Simulation summary

formula	space group	system	theory	remark	result
cubic K3TeH	Pm-3m	neutral H self-interstitial, 40-site supercell, all Δμ = 0 relative to the elemental phases	SCAN+rVV10	doubtful: it includes the strain energy of another functional's geometry	defect formation energy 1.75 eV
hexagonal La2Zn6Ge3(10-10) surface	P-62m	thickness t = 6.6 Å	DFT-r2SCAN	-	calculated band gap 0.00 eV
cubic MgYCu2(110) surface	Fm-3m	thickness t = 11.6 Å	DFT-r2SCAN	-	work function 3.22 eV
lanthanum stannate pyrochlore	-	substitutional C on the O site (next to 2 Sn), 1 out of 28	DFT-r2SCAN	doubtful: two programs disagree under PBEsol	largest spin moment on one atom 1.190 μB